DFT results

| compound | space group | case | method | remark | density of states within about 0.4 eV of the Fermi energy [states/eV per atom] |
|---|---|---|---|---|---|
| C5NbSi2Ti2 | P3m1, no. 156 | neutral C vacancy (next to 3 Nb and 1 Si), supercell size: 30 atoms | vdW-DF2 | - | 0.341 |
| Ge2Pd3Zr | Pmc21, no. 26 | Na at the Zr position, 1 out of 4 | MS0 | - | 0.439 |
| AlSc2Y | P4/mmm, no. 123 | - | HSE06 | - | 1.030 |
| Yb16AlPt15Bi16 | I-43m | - | PBEsol | doubtful: two programs disagree under PBEsol | 5.349 |